crystal  space group  system  functional  remark  result
amorphous InGaZnO4 (cooled at 3 K/ps)  -  In atom (neighbours O at 2.07, 2.09, 2.10, 2.10 and 2.24 Å; nearest metal Zn at 3.10 Å), defect-free, quenched sample 2  LAK ΔSCF on r2SCAN geometries  not checked against measurements; a learned potential made the glass  In 3d core-level binding energy shift relative to the In average in the defect-free film -0.08 eV
bixbyite In2O3  Ia-3  F on O's site, charge +1, atom: In with 5 O at 2.12 to 2.17 Å and 1 F at 2.29 Å, 2.3 Å from the defect  r2SCAN ΔSCF  such values missed their lab check, which had only other elements  indium 3d core-electron binding energy minus its value at the same site in the defect-free lattice 0.64 eV; In 3d core-level binding energy shift relative to the average over In sites in the perfect crystal 0.60 eV; initial-state contribution to the In 3d core-level shift relative to the same site in the perfect crystal 0.61 eV; screening contribution to the In 3d binding-energy shift with respect to the corresponding site in the pristine crystal 0.03 eV
amorphous In-Ga-Zn oxide (In:Ga:Zn = 2:1:1)  -  In atom (neighbours O at 2.09, 2.14, 2.17, 2.23, 2.26 and 2.33 Å; nearest metal In at 3.23 Å), defect-free, quenched sample 5  HSE06 ΔSCF on r2SCAN geometries  not checked against measurements; a learned potential made the glass  In 3d core-level binding energy shift relative to the In average in the defect-free film 0.10 eV
a-InGaZnO (In:Ga:Zn = 3:1:2)  -  In atom (neighbours O at 2.13, 2.22, 2.24, 2.27 and 2.48 Å; H at 1.74 Å; nearest metal Zn at 3.16 Å; 1.74 Å from the defect) at interstitial H (charge -1; as H on metal; nearest metals In at 1.7 Å, In at 3.1 Å, In at 3.3 Å, Ga at 3.6 Å and Zn at 3.7 Å)  r2SCAN ΔSCF  not checked against measurements; a learned potential made the glass; usually not the lowest form at this charge; without the cell's charged background, about 0.2 eV higher per unit of positive charge  In 3d core-level binding energy shift relative to the In average in the defect-free film -0.21 eV